{"compound": "NiO6Pt3", "space_group": "Cmmm", "system": "element: Ni", "method": "PBEsol+U+V (U and V by linear response)", "Eg (PBEsol+U+V) [eV]": 1.37}
{"compound": "AsLi7Te2", "space_group": "Cmcm", "method": "r2SCAN+rVV10", "computed bandgap [eV]": 2.09}
{"compound": "Ag2BiLuS4", "space_group": "R-3m", "method": "hybrid DFT (HSE06)", "computed bandgap [eV]": 1.54}
{"compound": "α-Fe", "experiment": "saturation moment per atom = 2.22 μB (ground state)", "method": "DFT (r2SCAN)", "net magnetic moment μ [μ_B/atom]": 2.65}
{"compound": "Mn2NbNiO6", "space_group": "P1", "method": "DFT (r2SCAN)", "net magnetic moment μ [μ_B/atom]": 0.00}
{"compound": "BiBrGd4O4", "space_group": "P42/mmc", "method": "DFT (r2SCAN)", "net magnetic moment μ [μ_B/atom]": 0.00}
{"compound": "Fe2IrNiPt", "space_group": "Imm2", "method": "DFT (r2SCAN)", "net magnetic moment μ [μ_B/atom]": 1.70}
{"compound": "Al(NO3)(SeO3)·6H2O", "space_group": "R3", "method": "hybrid DFT (HSE06)", "computed lowest direct bandgap [eV]": 4.20}
{"compound": "FeH2O4Sc", "space_group": "Fdd2", "method": "r2SCAN+U", "cell volume per atom [Å^3/atom]": 8.8}
{"compound": "Ba9Sr11O20", "space_group": "R-3m", "method": "G₀W₀@r2SCAN", "minimum direct G0W0 band gap (r2SCAN starting point) [eV]": 4.72, "r2SCAN-based G0W0 direct–fundamental gap difference [eV]": 0.00}
{"compound": "La2Mn2O2S3", "space_group": "I-4m2", "system": "double counting: following, kelvin: 600", "method": "PBEsol+DMFT at 600 K, paramagnetic", "paramagnetic DFT+DMFT gap [eV]": 2.8, "largest PM-state long-lived site magnetic moment along one axis calculated with DMFT [Bohr magnetons]": 4.7, "highest DMFT-calculated instantaneous local moment along the quantization axis [Bohr magnetons]": 4.76}
{"compound": "Au3Cl4GaS", "space_group": "Cmcm", "system": "non-spin-polarized", "method": "DFT-PBE", "formation energy per atom [eV per atom]": -0.58}
{"compound": "MoO6Ra2Sr", "space_group": "C2/m", "method": "DFT (r2SCAN)", "cell volume per atom [Å^3/atom]": 16.3}
{"compound": "Mg5S4Se", "space_group": "I-4", "method": "r2SCANh", "formation energy per atom [eV per atom]": -1.64}
{"compound": "Cd2Cl2CuO2", "space_group": "I4/mmm", "method": "r2SCAN+rVV10", "net magnetic moment μ [μ_B/atom]": 0.00}
{"compound": "Ge5O12Pb2", "space_group": "R-3", "method": "r2SCAN+rVV10", "formation energy per atom [eV per atom]": -1.68}